Computed values

Within DFT (LDA), ordered W0.25Mo0.75C in Pmm2, No. 25 ((001) in-plane biaxial strain of +2.4%, no out-of-plane cell relaxation) is found to have a density of states within about 0.2 eV of the Fermi level of 0.214 states/eV per atom.
silver antimony selenide in P3m1, No. 156 (at 4 GPa) was studied in DFT-HSE06, where its calculated band gap equals 0.47 eV. In the lab, AgSbSe2 (Fm-3m) at ambient pressure shows a band gap of 0.58 eV (298 K).
Al4N3P in P-43m was studied in optB88-vdW, where its Vickers hardness (empirical estimate) equals 13.27 GPa, its longitudinal speed of sound in a polycrystal equals 9.565 km/s, its transverse speed of sound in a polycrystal equals 5.471 km/s and its elastic Debye temperature equals 773.9 K.
Within DFT-r2SCAN, IrNiO4 in Cmmm, No. 65 is found to have a largest spin moment on one atom of 1.510 μB.
Within DFT-r2SCAN, ordered Cd0.5Hg0.5Se in R3m, No. 160 ((0001) in-plane biaxial strain of -3%, no out-of-plane cell relaxation) is found to have a mean distance to the nearest neighbour of 2.612 Å, a shortest distance from Se to its first shell of neighbours of 2.606 Å and a longest distance from Se to its first shell of neighbours of 2.628 Å.
Within optB88-vdW, L12 MgAg3 (+1.5% equibiaxial strain in (001)) (remark: without LO-TO splitting) is found to have a highest zone-center phonon frequency of 226 cm⁻¹.
RuSi in Fm-3m (at 4.5 GPa) was studied in DFT-r2SCAN, where its volume equals 14.0 Å³ per atom.
Within LAK, Rb2Sn2O5 in P4/mmm, No. 123 (uniaxial strain ε = +1.2% along [100]) is found to have a density of states within about 0.2 eV of the Fermi level of 0.049 states/eV per atom.
Within SevenNet-0 (machine-learned potential), InGaS3 in R3c, No. 161 is found to have an elastic constant C11 of 64.56 GPa, an elastic constant C12 of 74.49 GPa, an elastic constant C13 of 0.02 GPa, an elastic constant C33 of 22.28 GPa and an elastic constant C44 of 0.07 GPa.
Within DFT-HSE06, antimony(III) telluride in R-3m, No. 166 (remark: doubtful: the step to a band edge, which was taken from another method's bands, may not hold here) is found to have a calculated band gap of 0.00 eV. In the lab, it shows a band gap of 0.3 eV (300 K).
LaCr4Cu3O12 in Immm was studied in DFT-r2SCAN, where its net magnetic moment equals 0.00 μB per atom.
Within PBE+U, AgVW2O8 in C2/c is found to have a largest spin moment on one atom of 1.870 μB.
Within rVV10, PdTaNbSe6 in Cm, No. 8 (+1.5% equibiaxial strain in (001)) is found to have a volume of 23.6 Å³ per atom.
Within PET-OMAD-S (machine-learned potential), B4N3As in Pmm2 is found to have a volume of 7.5 Å³ per atom.
Within CHGNet 0.3.0 (machine-learned potential), SnOS in P213 is found to have a longitudinal speed of sound in a polycrystal of 5.179 km/s, a transverse speed of sound in a polycrystal of 2.496 km/s and an elastic Debye temperature of 330.2 K.
Within DFT (LDA), ordered NbW0.5Mo0.5Se4 in Imm2, No. 44 (+1% equibiaxial strain in (010)) (remark: doubtful) is found to have a density of states within about 0.4 eV of the Fermi level of 0.395 states/eV per atom.
Within DFT-PBEsol, In2GaAlO6 in R3 is found to have a lattice constant a of 5.236 Å, a lattice constant c of 13.76 Å, a density of 6.441 g/cm³, a mean distance to the nearest neighbour of 1.977 Å, a shortest distance from Al to its first shell of neighbours of 1.931 Å and a longest distance from Al to its first shell of neighbours of 1.966 Å.
MgCd3Zn2O6 in P3m1 (+1.12% shear strain between [11-20] and [1-100]) was studied in DFT-PBE, where its energy relative to the unstrained cell equals 0.156 meV/atom and its shear stress equals 0.301 GPa.
GaBP2 in P-4m2, No. 115 was studied in DFT-PBEsol, where its volume equals 15.5 Å³ per atom.
Ge2CSe6 in C222, No. 21 (at 4.5 GPa) was studied in DFT-PBE, where its longest distance from C to its first shell of neighbours equals 1.979 Å and its change in volume equals -11.13 %.
AgAuHgSiSe4 in I-4, No. 82 was studied in PET-OMAD-S (machine-learned potential), where its formation energy equals -0.17 eV per atom.
Sn3GeSi2N8 in Pm was studied in DFT-PBE, where its volume equals 14.0 Å³ per atom.
Within r2SCAN+rVV10, MgLu2Al in Fm-3m, No. 225 is found to have a bulk modulus of 64 GPa.
Mn3CoNi8 in P4/mmm (+2.25% shear strain between [001] and [100]) was studied in DFT (LDA), where its net magnetic moment equals 0.94 μB per atom.
Within vdW-DF2, AuAlO2 in P4/mmm (remark: doubtful: the average over energy may be far from the value at the Fermi level itself, and can even change the other way) is found to have a density of states within about 0.2 eV of the Fermi level of 0.453 states/eV per atom.
Within DFT-r2SCAN, ScGaO3 in P63/mmc (+1.2% biaxial strain in the (11-20) plane) is found to have a volume of 11.1 Å³ per atom.
Within MACE-MPA-0 (machine-learned potential), NaMg14V in P-6m2 (+0.8% biaxial strain in the (0001) plane) is found to have a volume of 23.1 Å³ per atom.
Within vdW-DF-C09, TiMo2ReS8 in Imm2 (+0.5% uniaxial strain along [100]) is found to have a volume of 17.4 Å³ per atom.
chromium mononitride in I4/mmm, No. 139 ([110]–[001] shear strain: +2.25%) was studied in DFT-r2SCAN, where its largest spin moment on one atom equals 2.655 μB, its energy relative to the unstrained cell equals 1.947 meV/atom and its shear stress equals 2.962 GPa. In experiments on unstrained CrN (phase not stated), the ordered moment is 2.36 μB (for Cr, 4.2 K, low-temperature distorted phase, neutron diffraction).
Within vdW-DF2, rock-salt tin monophosphide in Fm-3m, No. 225 (-4.5% strain along [001], no Poisson relaxation) (remark: doubtful) is found to have an energy relative to the unstrained cell of 18.98 meV/atom.
Sc6InN7 in R-3m (-3% biaxial strain in the (0001) plane) was studied in DFT-PBEsol, where its lattice constant a equals 3.092 Å, its lattice constant c equals 55.16 Å, its density equals 5.263 g/cm³, its mean distance to the nearest neighbour equals 2.209 Å, its shortest distance from N to its first shell of neighbours equals 2.188 Å and its longest distance from N to its first shell of neighbours equals 2.268 Å.
CuAlSe2 in Amm2 (+1% biaxial strain in the (001) plane) was studied in rev-vdW-DF2, where its density of states within about 0.2 eV of the Fermi level equals 0.211 states/eV per atom, its mean Fermi velocity equals 8.216 10⁵ m/s, its energy relative to the unstrained cell equals 2.349 meV/atom and its mean in-plane stress, positive in tension equals 1.813 GPa.